DFT results

gamma-Nb4N3 in I4/mmm, Ag substituting for Nb (5-fold site), 1 in 20 by GAM => density of states within about 0.4 eV of the Fermi level 0.433 states/eV per atom
Ti2MoCo6Ni3 in R3m by vdW-DF3-opt1 => density of states within about 0.4 eV of the Fermi level 0.990 states/eV per atom
Mo6GaSi in Pm-3, W replacing Mo (W(Mo)), 1 in 24 by r²SCAN => density of states within about 0.4 eV of the Fermi level 0.445 states/eV per atom
Fe5Co3B8 in Pmm2, Mn substituting for Fe (site 2 of 5), 20% Mn by optB86b-vdW => density of states within about 0.4 eV of the Fermi level 0.674 states/eV per atom, spin polarisation near the Fermi level -22.06 %, net spin moment of the cell 5.133 μB, largest spin moment on one atom 1.613 μB